Simulation summary

r2SCAN+rVV10 run on orthorhombic Ca-Rh compound Ca₅Rh (space group Pnma) finished: magnetic moment = 0.00 μB per atom
r2SCAN run on rhombohedral ordered Mg₀.₅Cd₀.₅O (space group R3̄m) (remark: no self-trapped carrier was found) finished: energy gain on self-trapping of an excess electron = 0.00 eV